Ga2GeSb [Amm2] was studied in r2SCAN+rVV10, where its net magnetization equals 0.00 μ_B/atom.
Within r2SCAN+rVV10, the lanthanum tin oxide La2SnO5 [P21/c] is found to have a net magnetization of 0.00 μ_B/atom.
Ca3SbP [R3c] was studied in r²SCAN, where its net magnetization equals 0.00 μ_B/atom.
The (110) surface of CsBaAs [F-43m] was studied in r²SCAN, where its E_vac − E_VBM equals 2.42 eV.
Within r²SCAN, a (11-20)-oriented surface of hafnium tantalum antimonide Hf3TaSb4 [R3] is found to have a surface energy σ of 1.17 J/m^2.
Cu7V2O6 [P-3] was studied in r2SCAN+U, where its formation enthalpy equals -1.14 eV/atom.
SbI2Cl [P-1] was studied in r2SCANh, where its calculated VBM–CBM gap equals 3.25 eV.
Sn3Si3Bi [P1] was studied in r²SCAN, where its formation enthalpy equals 0.06 eV/atom.
Within r2SCAN+rVV10, the zirconium tantalum oxide ZrTa2O7 [Pnna] is found to have a density of 7.71 g cm⁻³, a signed distance to the hull of all other phases (positive above) of 43 meV per atom and a cohesive energy Ec of 7.55 eV/atom.
Li6Mn2ON2S [Pc] was studied in PBE0, where its net magnetization equals 0.00 μ_B/atom.
the strontium manganese phosphide SrMn2P2 [P-3m1] was studied in r2SCAN+rVV10, where its net magnetization equals 0.00 μ_B/atom.
Within r2SCAN+U, KBa2SrCrTiRu2O12 [Cmme] is found to have a formation enthalpy of -2.36 eV/atom.
TaFe2 [P63/mmc] was studied in GGA-PBEsol (remark: the magnetic order is undecided), where its net magnetization equals 0.14 μ_B/atom.
Sb2Si3S6 [I-43m] was studied in r²SCAN, where its r2SCAN-calculated ε_inf equals 6.09.
the iron iodide FeI [F-43m] was studied in r2SCAN+U+rVV10, where its atomic volume equals 29.5 A^3/atom.
the barium silver tungsten telluride Ba2Ag2WTe5 [P1] was studied in r²SCAN, where its density equals 6.92 g cm⁻³, its signed distance to the hull of all other phases (positive above) equals 59 meV per atom, its cohesive energy Ec equals 3.78 eV/atom and its density of states at the Fermi level equals 0.08 per eV per atom.